Computed values

Formula; Symmetry; Case; experiment; Theory; Theoretical band gap [eV]
SrZrF6; R-3; -; -; HSE06 hybrid DFT; 9.4
Cd2ScPd3; P4/mmm; in the unit cell of Mg2ScPd3; -; HSE06 hybrid DFT; 0.0
Pb2Hg2SeTe3; Pmm2; -; -; r2SCAN meta-GGA; 0.0
Pb2TiBiSe6; R-3; (0001) plane strained biaxially by -3%; -; r2SCAN meta-GGA; 0.0
Y5P; R-3m; -; -; optPBE-vdW; 0.0
Y4Hf3Zr3O18; Cm; pressure: 2.5 GPa; -; HSE06 hybrid DFT; 4.5
wurtzite InSb; -; +1.2% axial strain in the [0001] direction; unstrained InSb (ZnS type, F-43m): band gap = 0.17 eV (298 K); HSE12s; 0.3
ordered WS0.5Se1.5; P3m1; -; -; DD-r2SCANH; 1.4